DFT results

formula, case, theory, remark, result
"SiH(NMe2)3 adsorbed on fluorinated bixbyite In2O3(111), with 3.4 bridging F per nm²", "molecular adsorbate, areal density 0.56 nm⁻²", r2SCAN+rVV10, "at best metastable, as a reacted form is lower in r2SCAN+rVV10; a bond of the surface opens", surface distortion energy 0.90 eV; E_def(adsorbate) 2.37 eV; adsorbate-surface interaction energy E_int at the adsorbed geometry -5.17 eV; non-local van der Waals contribution to the adsorption energy -0.81 eV
"SiBr4/Si(111):H, with each top-layer Si bonded to a single H", "molecular adsorbate, areal density 0.87 nm⁻²", r2SCAN+rVV10, -, surface distortion energy 0.00 eV; E_def(adsorbate) 0.00 eV; adsorbate-surface interaction energy E_int at the adsorbed geometry -0.32 eV; non-local van der Waals contribution to the adsorption energy -0.27 eV; zero-point vibrational energy difference upon adsorption 0.01 eV; highest adsorbate harmonic frequency 491 1/cm
InMe3 adsorbed on β-Si3N4(10-10) with 4.5 NH2 and 4.5 NH per nm², "molecular adsorbate, areal density 0.76 nm⁻²", r2SCAN+rVV10, -, surface distortion energy 0.32 eV; E_def(adsorbate) 0.27 eV; adsorbate-surface interaction energy E_int at the adsorbed geometry -1.86 eV; non-local van der Waals contribution to the adsorption energy -0.40 eV
clean NiO(100) with adsorbed MoO2Cl2, "molecular adsorbate, areal density 0.73 nm⁻²", r2SCAN+rVV10, no Hubbard U, surface distortion energy 0.79 eV; E_def(adsorbate) 1.64 eV; adsorbate-surface interaction energy E_int at the adsorbed geometry -4.45 eV; non-local van der Waals contribution to the adsorption energy -0.49 eV; zero-point vibrational energy difference upon adsorption 0.03 eV; highest adsorbate harmonic frequency 923 1/cm